DFT results

surface made up of NC–Si–O–Si–H dimer units; VASP (PBE, half hole); ΔEB(Si 2p) of the right atom: 0.89 eV